r2SCAN+rVV10 predicts that stannite Cu2ZnSiTe4 in I-42m has a density of 5.79 g/cm³, an energy above competing phases of 11 meV/atom and a cohesive energy of 3.29 eV/atom. In experiments on it, the density is 5.77 g/cm³ (stannite, 300 K, X-ray).
r2SCAN+rVV10 gives BaZnO2 in P3121, No. 152 a density of 5.86 g/cm³, an energy above competing phases of 7 meV/atom and a cohesive energy of 4.69 eV/atom.
r²SCAN predicts that TlIn2GaTe4 in I222, No. 23 has a density of 6.46 g/cm³, an energy above competing phases of 57 meV/atom and a cohesive energy of 2.77 eV/atom.
r²SCAN predicts that Y2Cu2Cd in Cmmm has a density of 6.53 g/cm³, an energy above competing phases of -17 meV/atom, a cohesive energy of 3.75 eV/atom and a states at Fermi level of 0.60 per eV per atom.
r2SCAN+rVV10 gives In6Se3S2 in R-3m a density of 5.94 g/cm³, an energy above competing phases of 82 meV/atom, a cohesive energy of 3.27 eV/atom and a states at Fermi level of 0.19 per eV per atom.
r2SCAN+rVV10 gives BaMgGe in P4/nmm, No. 129 a density of 4.58 g/cm³, an energy above competing phases of -103 meV/atom, a cohesive energy of 3.36 eV/atom and a states at Fermi level of 0.08 per eV per atom. Experiment gives it a density of 4.56 g/cm³ (anti-PbFCl type, from cell volume, X-ray).
r2SCAN+rVV10 gives Cu2CdSiTe2Se2 in C2, No. 5 a density of 5.72 g/cm³, an energy above competing phases of 24 meV/atom and a cohesive energy of 3.42 eV/atom.
r²SCAN gives MnCo5 in P-62m, No. 189 a density of 8.60 g/cm³, an energy above competing phases of 160 meV/atom, a cohesive energy of 4.39 eV/atom and a states at Fermi level of 0.71 per eV per atom.
r²SCAN predicts that beta-ZnC2O4 has a density of 3.50 g/cm³, an energy above competing phases of 81 meV/atom and a cohesive energy of 5.34 eV/atom.
r²SCAN predicts that PbNb6Te8 in P-3 has a density of 8.02 g/cm³, an energy above competing phases of 41 meV/atom, a cohesive energy of 4.46 eV/atom and a states at Fermi level of 0.23 per eV per atom.
r²SCAN predicts that Fe5Ga3Ge2 in Cmcm has a density of 7.64 g/cm³, an energy above competing phases of 45 meV/atom, a cohesive energy of 4.01 eV/atom and a states at Fermi level of 0.36 per eV per atom.
r2SCAN+rVV10 gives Sr(N3)2 in Fddd, No. 70 a density of 2.80 g/cm³, an energy above competing phases of 52 meV/atom and a cohesive energy of 4.68 eV/atom. When it is measured, the density is 2.73 g/cm³.